Simulation summary

| Compound | Symmetry | Case | Method | Remark | Result |
|---|---|---|---|---|---|
| platinum palladium selenide (Pt$_{3}$PdSe$_{8}$) | R$\bar{3}$m, no. 166 | 2D slab, 2-layer stack | HSE06+D3(BJ) | - | computed bandgap 0.7 eV |
| SrRu2SiP | I4mm | (100) surface, 6.2 Å film | r2SCAN | - | nearest-neighbor distance averaged over all atoms 2.489 Å; z$_{max}$ − z$_{min}$ of the slab's atomic positions 4.763 Å; minimum interatomic distance 2.252 Å |
| La2Al2Ge | Cmcm | (100) surface, 6.1 Å film | r2SCAN | doubtful: the cells may differ in a second way, such as a distortion that only some of them made, so their differences needn't come from the stated change | surface energy per unit area 1.0 J/m² |
| iron zirconium silicide (Fe$_{2}$Zr$_{3}$Si$_{4}$) | C2/m, no. 12 | (0 1 0) surface plane, d$_{slab}$ = 7.8 Å | LDA | - | computed bandgap 0.0 eV |
| rubidium calcium tin selenide (Rb$_{2}$CaSn$_{2}$Se$_{4}$) | C2/m, no. 12 | (0 1 0) surface plane, d$_{slab}$ = 4.2 Å | HSE12 | - | computed E$_{g}$ (direct) 2.026 eV |
| Hf5CuSb3 | P63/mcm | neutral Hf vacancy (7-fold site), 36-atom cell | HISS | - | DOS within ~0.4 eV of E$_{F}$ 0.434 states/eV per atom |
| Ni-Cu-Al compound Ni$_{2}$CuAl$_{5}$ | R3m, no. 160 | (11$\bar{2}$0) surface plane, d$_{slab}$ = 6.9 Å | PBEsol | - | surface energy per unit area 1.4 J/m² |
| Ni-Ag-Al compound Ni$_{3}$AgAl$_{4}$ | P4/mmm, no. 123 | (1 1 0) surface plane, d$_{slab}$ = 6.1 Å | r2SCAN+rVV10 | - | surface energy per unit area 1.8 J/m² |
| iridium silicide (Ir$_{3}$Si) | - | (101)-oriented slab, roughly 11 Å in thickness, outermost Ir sites occupied by Pt | PBEsol | doubtful: the average over energy may be far from the value at the Fermi level itself, and can even change the other way | DOS within ~0.2 eV of E$_{F}$ 0.813 states/eV per atom |
| ScRuSi | P-62m | (10-10) surface, 5.9 Å film | HISS+SOC | - | DOS within ~0.2 eV of E$_{F}$ 0.451 states/eV per atom |
| (1 0 0) SrCo$_{2}$GeN surface | Cmcm, no. 63 | d$_{slab}$ = 5.8 Å | r2SCAN | - | DOS within ~0.2 eV of E$_{F}$ 0.728 states/eV per atom |
| Yb-Au-In compound YbAuIn | P$\bar{6}$2m, no. 189 | - | HSE06 | doubtful | DOS within ~0.2 eV of E$_{F}$ 0.508 states/eV per atom |
| gold gallium selenide (AuGaSe$_{2}$) | Pna2$_{1}$, no. 33 | - | PBEsol | - | formation energy per atom -0.3 eV per atom |
| Ba-Au-Cu compound Ba$_{3}$Au$_{4}$Cu$_{2}$ | C2/m, no. 12 | (0 1 0) surface plane, d$_{slab}$ = 4.6 Å | PBEsol | - | vacuum work function 3.4 eV |
| calcium magnesium germanide (CaMgGe) | P31m, no. 157 | neutral Ge vacancy (next to 3 Ca and 6 Mg), 27-atom host supercell | LDA | doubtful | net μ$_{spin}$ per cell 0.001 Bohr magnetons |
| calcium nickel silicide (CaNi$_{4}$Si$_{2}$) | I4/mcm, no. 140 | (1 0 1) surface plane, d$_{slab}$ = 12.7 Å | PBEsol | - | vacuum work function 3.9 eV |